Ba3MgO (Pm-3m); AM05; formation energy per atom: -1.1 eV/atom
hexagonal Au2C (P63/mmc), with the lattice vectors of Au2B; r2SCAN meta-GGA; electronic density of states near the Fermi level (within about 0.2 eV): 0.372 states/eV per atom